formula; symmetry; theory; result
Zn₂Br₃Cl; Pmm2, orthorhombic; r2SCAN+rVV10; "Zn 3d orbital occupancy per atom 10; occupied Zn 3d band center relative to the valence band maximum -5.69 eV; Br 4p orbital occupancy per atom 5.6; occupied Br 4p band center relative to the valence band maximum -1.75 eV; Cl 3p orbital occupancy per atom 5.6; occupied Cl 3p band center relative to the valence band maximum -2.40 eV"
LiTl₂PaTe₄; P2/m, monoclinic; r2SCAN+rVV10; "Tl 6s orbital occupancy per atom 1.9; occupied Tl 6s band center relative to the valence band maximum -4.88 eV; Tl 6p orbital occupancy per atom 1.1; Pa 6d orbital occupancy per atom 2.9; Pa 5f orbital occupancy per atom 1.7; occupied Pa 5f band center relative to the valence band maximum -1.22 eV"